Relaxed structures from a DFT study of the recoil ejection of Mo from the surface of a monolayer of MoS2, then modified (S replaced by F: 2.9 per nm²)

They can include metastable forms, forms that only their symmetry keeps from distorting, and reference structures, such as a clean host or a free molecule. Many lattices were held, and may come from another functional. Learned potentials proposed many of the starting structures, and made any amorphous part.

A slab (4 F, 16 Mo and 28 S atoms), relaxed in r2SCAN:
48
Lattice="12.6927 0 0 -6.3464 10.9922 0 0 0 17.1" pbc="T T F"
S 6.41 3.633 1.916
S -1.662 6.45 1.927
S 4.76 6.532 1.929
S 1.574 0.928 2.048
S 4.7 0.928 2.046
S 7.929 0.891 2.036
S 11.133 0.904 2.043
S 0.066 3.707 2.04
S 3.166 3.681 2.009
S 9.516 3.658 1.964
S 7.92 6.415 1.971
S -3.186 9.16 2.026
S -0.024 9.173 2
S 6.323 9.17 2.025
S 1.577 6.321 2.079
S 3.166 9.122 2.052
Mo 4.822 4.667 3.359
Mo -0.09 7.273 3.442
Mo -1.615 4.646 3.475
Mo 7.937 4.57 3.498
Mo -3.2 7.316 3.532
Mo 6.352 7.323 3.521
Mo 6.324 1.849 3.561
Mo 9.529 1.845 3.573
Mo -0.008 1.858 3.588
Mo 3.134 1.87 3.613
Mo 1.674 4.49 3.633
Mo 3.2 7.265 3.573
Mo 1.575 10.044 3.591
Mo -4.783 10.059 3.596
Mo -1.612 10.077 3.594
Mo 4.747 10.058 3.616
F 7.922 6.354 4.79
F -0.011 3.624 4.852
S 6.268 3.728 5.039
F 1.981 6.066 4.99
S 1.554 0.91 5.14
S 4.745 0.949 5.142
S 7.919 0.921 5.121
S 11.105 0.937 5.143
F 2.713 3.412 5.073
S 9.533 3.707 5.082
S 4.794 6.328 5.08
S -1.579 6.385 5.096
S -0.006 9.049 5.09
S -3.197 9.113 5.129
S 3.141 9.087 5.144
S 6.339 9.096 5.141
